First-principles data

compound & symmetry & system & method & remark & result \\
\hline
ordered InAl0.5Ga0.5BP3 & P1 & - & TASK & - & direction-averaged hole mass m_h (harmonic mean) 0.280 mₑ \\
Ag2CaPbBr6 & R3 & - & TASK & doubtful & direction-averaged hole mass m_h (harmonic mean) 1.327 mₑ \\
ordered Na0.5Li0.5GaTe2 & I-4 & - & GGA-PBEsol & - & direction-averaged hole mass m_h (harmonic mean) 0.393 mₑ; isotropic shear modulus μ (Hill approximation) 7.87 GPa; E_VRH 21.46 GPa; elastic stiffness c11 41.88 GPa; elastic stiffness c12 20.13 GPa \\
InSiCN & P3m1 & - & LDA & - & direction-averaged hole mass m_h (harmonic mean) 0.572 mₑ; isotropic shear modulus μ (Hill approximation) 104.3 GPa; E_VRH 263.3 GPa; elastic stiffness c11 329.2 GPa; elastic stiffness c12 104.9 GPa \\
NaNCO & R3m & P = 7.5 GPa & LDA & - & direction-averaged hole mass m_h (harmonic mean) 1.867 mₑ \\
ordered Cs0.5K0.5CdAs0.75P0.25 & Cm & - & r2SCAN+D3(BJ)-ATM & - & direction-averaged hole mass m_h (harmonic mean) 0.078 mₑ; enthalpy of mixing ΔH_mix from the P-3m1 end members CsKCd2P2 and CsKCd2As2 2.092 meV atom⁻¹ \\
HfTh2O3I6 & Cm & - & rVV10 & - & direction-averaged hole mass m_h (harmonic mean) 0.450 mₑ; isotropic shear modulus μ (Hill approximation) 18.05 GPa; E_VRH 47.77 GPa; highest zone-center phonon frequency of the computed cell 466.5 cm^-1; enthalpy of mixing ΔH_mix from the R3m end members ThOI2 and HfOI2 11.71 meV atom⁻¹; ν_H 0.323 \\
MgZnC4N4S4 & I-4 & - & GGA-PBEsol & doubtful & direction-averaged hole mass m_h (harmonic mean) 4.195 mₑ \\
Au2Al2STeSe2 & C2 & - & vdW-DF-cx & doubtful & direction-averaged hole mass m_h (harmonic mean) 0.636 mₑ \\
Sc2AsPS8 & P1 & - & r2SCAN+D3(BJ) & - & direction-averaged hole mass m_h (harmonic mean) 1.414 mₑ; highest zone-center phonon frequency of the computed cell 597.3 cm^-1; enthalpy of mixing ΔH_mix from the P-1 end members ScPS4 and ScAsS4 2.368 meV atom⁻¹ \\
MgAl2SnAs4 & I-42m & - & r²SCAN & - & direction-averaged hole mass m_h (harmonic mean) 0.248 mₑ; highest zone-center phonon frequency of the computed cell 353.5 cm^-1 \\
Ag2ZnGeS2Se2 & Fmm2 & - & MVS & doubtful & direction-averaged hole mass m_h (harmonic mean) 0.830 mₑ \\
HgMg3Te3Se & R3m & - & MS0 & - & direction-averaged hole mass m_h (harmonic mean) 0.337 mₑ; enthalpy of mixing ΔH_mix from the P-43m end members HgMg3Se4 and HgMg3Te4 8.936 meV atom⁻¹ \\
Rb2AuCl & R-3m & - & TPSS & - & direction-averaged hole mass m_h (harmonic mean) 2.929 mₑ \\
ordered In0.2Ga0.6Al0.2As & R3m & - & r²SCAN & - & direction-averaged hole mass m_h (harmonic mean) 0.153 mₑ \\
Rb3SeO4H & P-43m & - & LDA & - & direction-averaged hole mass m_h (harmonic mean) 0.687 mₑ; isotropic shear modulus μ (Hill approximation) 14.38 GPa; E_VRH 37.48 GPa; elastic stiffness c11 46.61 GPa; elastic stiffness c12 24.28 GPa \\
Li3TaTe4 & P-43m & - & GGA-PBEsol & - & direction-averaged hole mass m_h (harmonic mean) 1.134 mₑ; isotropic shear modulus μ (Hill approximation) 3.27 GPa; E_VRH 8.61 GPa; elastic stiffness c11 20.22 GPa; elastic stiffness c12 1.52 GPa \\
ScSbO3 & R3m & - & r²SCAN & doubtful & direction-averaged hole mass m_h (harmonic mean) 1.730 mₑ \\
RaPdBr6 & R-3m & - & HLE17 & doubtful: the gap is so narrow that the bands may be inverted & direction-averaged hole mass m_h (harmonic mean) 1.659 mₑ \\
CaMg2N2O8 & P-3 & - & optPBE-vdW & doubtful & direction-averaged hole mass m_h (harmonic mean) 3.647 mₑ \\
Li3TaSe4 & P-43m & - & r²SCAN & - & direction-averaged hole mass m_h (harmonic mean) 1.632 mₑ \\
Bi2ScAlO6 & R3 & - & rSCAN & doubtful & direction-averaged hole mass m_h (harmonic mean) 2.127 mₑ \\
ordered BaS0.25Se0.75 & Pmmm & - & r²SCAN & - & direction-averaged hole mass m_h (harmonic mean) 0.554 mₑ \\
V4I5Br3 & Cm & - & rVV10 & not the ground state; doubtful & direction-averaged hole mass m_h (harmonic mean) 2.964 mₑ \\